Simulation summary

When the bond-breaking step HCOOH* → CHOH* + oxygen adatom on iridium (211) with a preadsorbed CO density of 9.1 nm⁻² (cell cross-section 1.09 nm^2) is calculated with r²SCAN+rVV10//rev-vdW-DF2 (remark: the same calculation in rev-vdW-DF2 missed its lab check on clean surfaces' barriers; the barrier may be too high, as the path starts above the reactants' lowest state), the activation barrier relative to the adsorbed reactant is 1.47 eV, the reverse activation barrier from the separately adsorbed products is 0.44 eV, the transition-state energy referenced to the vapor-phase reactant is 0.58 eV and the transition-state energy relative to that on the clean surface, both referenced to the gas phase is 1.25 eV.

We ran optB88-vdW//rev-vdW-DF2 on the reaction SiH3N(CH3)2* → N(CH3)2* + SiH3* on Ni/Si-terminated NiSi(111) precovered with 1.7 CH2CHCH2 per nm² (1.16 nm² cell) (remark: the same calculation in rev-vdW-DF2 missed its lab check on clean surfaces' barriers; an adsorbed state may be short-lived) and found that its activation barrier relative to the adsorbed reactant is 0.15 eV.

When the bond-breaking step H2O2* → OOH* + hydrogen adatom on molybdenum (110) with a preadsorbed N(CH3)2 density of 4.5 nm⁻² (cell cross-section 1.12 nm^2) is calculated with optB88-vdW//rev-vdW-DF2 (remark: the same calculation in rev-vdW-DF2 missed its lab check on clean surfaces' barriers; the path may rise further; only an estimate, as no saddle converged; further bonds break past the saddle), the activation barrier relative to the adsorbed reactant is 0.11 eV, the reverse activation barrier from the separately adsorbed products is 0.34 eV and the transition-state energy referenced to the vapor-phase reactant is -0.29 eV.

We ran RPBE//rev-vdW-DF2 on the reaction C6H6* → CHCHCHCHCHCH* on Rh(100) and found that its activation barrier relative to the adsorbed reactant is 1.63 eV and its transition-state energy referenced to the vapor-phase reactant is 0.42 eV.

We ran optB88-vdW//rev-vdW-DF2 on the elementary step Si3H8* → SiH3SiH2SiH2* + H* on CoSi2(111) (Si termination) with CO pre-adsorbed at 3.6 per nm² (cell cross-section 1.12 nm^2) (remark: the same calculation in rev-vdW-DF2 missed its lab check on clean surfaces' barriers) and found that its activation barrier relative to the adsorbed reactant is 0.70 eV, its reverse activation barrier from the separately adsorbed products is 1.14 eV and its transition-state energy referenced to the vapor-phase reactant is 0.05 eV.

When H atom transfer from adsorbed CH3CH to the Al-terminated NiAl(100) surface, leaving CH2CH* is calculated with r²SCAN+rVV10//rev-vdW-DF2 (remark: the same calculation in rev-vdW-DF2 missed its lab check), the activation barrier relative to the adsorbed reactant is 0.98 eV.

When the reaction Zr(CH3O)(MeCp)(CH3)* → Zr(CH3O)(MeCp)* + CH3* on Si-terminated ZrSi2(021) (axes c < a < b) is calculated with rev-vdW-DF2 (remark: this method missed its lab check; DFT didn't follow the whole path), the activation barrier relative to the adsorbed reactant is 0.30 eV.

We ran RPBE//rev-vdW-DF2 on the reaction ScCp2Cl* → Sc(cyclo[CCHCHCHCH])CpCl* + H* on Al/Sc-terminated Al3Sc(111) precovered with 6.9 CH3 per nm² (cell cross-section 2.03 nm^2) (remark: the barrier may be far too high, as the path may not begin at the reactant's lowest pose; the surface itself rearranges; the layer rearranges into a higher form than its reference, and a lower one may exist; the reactant is unbound in this method, so this means little) and found that its activation barrier relative to the adsorbed reactant is 2.25 eV.

When the Al(C2H5)2–F bond-breaking step Al(C2H5)2F* → Al(C2H5)2* + F* on Al-terminated D023-ZrAl3(110) is calculated with RPBE//rev-vdW-DF2 (remark: a reactant or product has no intact minimum), the activation barrier relative to the adsorbed reactant is 0.42 eV and the transition-state energy referenced to the vapor-phase reactant is -0.29 eV.

When adsorbed SiCl3N(CH3)2 splitting into adsorbed N(CH3)2 and SiCl3 on tetragonal MoSi2(110) with Mo/Si termination is calculated with rev-vdW-DF2 (remark: this method missed its lab check; only an estimate, as no saddle converged), the activation barrier relative to the adsorbed reactant is 0.85 eV and the transition-state energy referenced to the vapor-phase reactant is -0.86 eV.

We ran RPBE//rev-vdW-DF2 on the reaction Ru(Me-amd)2(CO)2* → Ru(Me-amd)(CO)2* + Me-amd* on Ru(0001) precovered with 3.8 NH per nm² (1.59 nm² cell, Me-amd: N,N'-dimethylacetamidinate) (remark: the barrier may be far too high, as the path may not begin at the reactant's lowest pose; DFT didn't follow the whole path; the reactant is unbound in this method, so this means little) and found that its activation barrier relative to the adsorbed reactant is 0.16 eV.

We ran r²SCAN+rVV10//rev-vdW-DF2 on the reaction Pt(MeCp)(CH2)(CH3)2* → Pt(MeCp)(CH3)2* + CH2* on Si-terminated PtSi(011) (axes b < a < c) (remark: the same calculation in rev-vdW-DF2 missed its lab check) and found that its activation barrier relative to the adsorbed reactant is 0.67 eV.

When the reaction AlH(CH3)2Cl* → AlH(CH3)Cl* + CH3* on Al/Cu-terminated θ-CuAl2(101) is calculated with optB88-vdW//rev-vdW-DF2 (remark: the same calculation in rev-vdW-DF2 missed its lab check; a bond is so stretched that an adsorbate may be little more than its pieces; the barrier may be far too high, as the path may not begin at the reactant's lowest pose), the activation barrier relative to the adsorbed reactant is 0.75 eV.

We ran RPBE//rev-vdW-DF2 on SiH2I2* dissociation to SiHI2* + H* over Br-precovered (8.8 nm⁻²), Si-terminated C54-TiSi2(111) (cell cross-section 1.36 nm^2) (remark: the surface itself rearranges; the layer rearranges into a lower form than its reference; the layer has a lower arrangement that the search missed; the barrier may be too high, as the path starts above the reactants' lowest state; counts from the reactant's rearranged layer; the top may be too high, as its layer is in a higher form than the reactant's; the search may have missed a lower arrangement of the layer; may include a further rebuilding of the surface; the layer is metastable; the reactant is unbound in this method, so this means little) and found that its activation barrier relative to the adsorbed reactant is 2.79 eV.

We ran r²SCAN+rVV10//rev-vdW-DF2 on the reaction Ti(N(CH3)2)2Cl2* → Ti(N(CH3)2)Cl2* + N(CH3)2* on Al-terminated γ-TiAl(110) precovered with 5.8 C2H5 per nm² (cell cross-section 1.37 nm^2) (remark: the same calculation in rev-vdW-DF2 missed its lab check on clean surfaces' barriers; the surface itself rearranges; the energy of spin polarization is rev-vdW-DF2's; the layer rearranges into a higher form than its reference, and a lower one may exist; may include a further rebuilding of the surface; only an estimate, as no saddle converged; the slab's lower magnetic state isn't used) and found that its activation barrier relative to the adsorbed reactant is 3.24 eV and its transition-state energy referenced to the vapor-phase reactant is 2.64 eV.

We ran RPBE//rev-vdW-DF2 on the loss of one F atom from adsorbed AlF3 to the Al/Ru-terminated RuAl(110) surface, leaving AlF2* and F* and found that its activation barrier relative to the adsorbed reactant is 0.66 eV and its transition-state energy referenced to the vapor-phase reactant is -0.31 eV.

When the reaction Hf(HN(CH3)2)(N(CH3)2)(NH2)* → Hf(N(CH3)2)(NH2)* + HN(CH3)2* on Hf/N-terminated HfN(100) is calculated with optB88-vdW//rev-vdW-DF2 (remark: the same calculation in rev-vdW-DF2 missed its lab check; the barrier may be too low, as DFT didn't follow the whole path), the activation barrier relative to the adsorbed reactant is 0.61 eV.

When the formation of AlI2* and I* from AlI3* on the Al/Rh-terminated RhAl(110) slab with F preadsorbed at an areal density of 11.9 nm⁻² (cell cross-section 1.01 nm^2) is calculated with RPBE//rev-vdW-DF2 (remark: the surface itself rearranges; the layer rearranges into a lower form than its reference; an adsorbed state may be short-lived; it may split as it lands; the layer has a lower arrangement that the search missed; the saddle has no imaginary mode on a rigid slab; counts from the reactant's rearranged layer; may include a further rebuilding of the surface), the activation barrier relative to the adsorbed reactant is 0.09 eV.

When Ni–N bond cleavage in adsorbed NiN, leaving Ni* and N*, on Ni2Al3(10-11) with Al termination is calculated with optB88-vdW//rev-vdW-DF2 (remark: the same calculation in rev-vdW-DF2 missed its lab check; the saddle has no imaginary mode on a rigid slab; the saddle is mainly another motion than the bond's breaking), the activation barrier relative to the adsorbed reactant is 0.00 eV.

We ran RPBE//rev-vdW-DF2 on the reaction Si2Cl6* → 2 SiCl3* on Si-terminated IrSi(011) (axes b < a < c) precovered with 2.5 CH2CHCH2 per nm² (cell cross-section 1.57 nm^2) (remark: the barrier may be too high, as the path starts above the reactants' lowest state; the barrier may be too low, as DFT didn't follow the whole path; the reactant is unbound in this method, so this means little) and found that its activation barrier relative to the adsorbed reactant is 3.24 eV.

We ran rev-vdW-DF2 on the elementary step MoOCl4* → MoCl4* + O* on Mo3Si(110) (Si termination) with N(CH3)2 pre-adsorbed at 3.0 per nm² (cell cross-section 1.35 nm^2) (remark: this method missed its lab check on clean surfaces' barriers; the barrier may be too high, as the path starts above the reactants' lowest state; the saddle has no imaginary mode on a rigid slab; the layer rearranges into a higher form than its reference, and a lower one may exist) and found that its activation barrier relative to the adsorbed reactant is 0.48 eV, its transition-state energy referenced to the vapor-phase reactant is -2.63 eV and its transition-state energy relative to that on the clean surface, both referenced to the gas phase is 0.39 eV.

We ran r²SCAN+rVV10//rev-vdW-DF2 on the elementary step Si3H8* → SiH3SiH2* + SiH3* on CoSi(100) (Co/Si termination) precovered with 4.3 PF3 per nm² (cell cross-section 1.17 nm^2) (remark: the same calculation in rev-vdW-DF2 missed its lab check on clean surfaces' barriers; only an estimate, as no saddle converged; the slab's lower magnetic state isn't used) and found that its activation barrier relative to the adsorbed reactant is 1.43 eV, its reverse activation barrier from the separately adsorbed products is 2.43 eV, its transition-state energy referenced to the vapor-phase reactant is 0.05 eV and its transition-state energy relative to that on the clean surface, both referenced to the gas phase is 3.57 eV.

We ran optB88-vdW//rev-vdW-DF2 on the reaction SiHCl3* → SiHCl2* + Cl* on Ni-terminated δ-Ni2Si(100) (axes b < a < c) precovered with 2.9 PF3 per nm² (cell cross-section 1.05 nm^2) (remark: the same calculation in rev-vdW-DF2 missed its lab check on clean surfaces' barriers; the layer rearranges into a higher form than its reference, and a lower one may exist; an adsorbed state may be short-lived; it may split as it lands) and found that its activation barrier relative to the adsorbed reactant is 0.44 eV.

When Ni(CH2CHCH2)(a) → Ni(CH2CHCH)(a) + H(a) on the Ni(111) facet is calculated with r²SCAN+rVV10//rev-vdW-DF2 (remark: the same calculation in rev-vdW-DF2 missed its lab check), the activation barrier relative to the adsorbed reactant is 0.50 eV.

We ran optB88-vdW//rev-vdW-DF2 on the reaction CH3C(C)CH2* → CH3C(C)CH* + H* on Si-terminated Mo5Si3(110) (remark: the same calculation in rev-vdW-DF2 missed its lab check) and found that its activation barrier relative to the adsorbed reactant is 1.34 eV.

When the reaction AlI3* → AlI2* + I* on Al/Co-terminated CoAl(110) precovered with 6.6 CO per nm² (0.91 nm² cell) is calculated with RPBE//rev-vdW-DF2 (remark: the saddle has no imaginary mode on a rigid slab; the layer rearranges into a higher form than its reference, and a lower one may exist; the reactant is unbound in this method, so this means little), the activation barrier relative to the adsorbed reactant is 1.20 eV.